high-pressure clinoenstatite (MgSiO₃) (space group C2/c), (100) biaxial strain, ε = +2%; HSE06+BSE; 589 nm reflectivity 7.490 %; real refractive index (589 nm) 1.754 [observed: unstrained MgSiO3 (phase not stated): refractive index 1.65 (at 589 nm)]
ordered NaZnGe₀.₅Sn₀.₅ (space group P6̄m2); BEEF-vdW; 589 nm reflectivity 55.93 %; real refractive index (589 nm) 4.108; imaginary refractive index (589 nm) 3.346; real refractive index (193 nm) 0.553; imaginary refractive index (193 nm) 1.611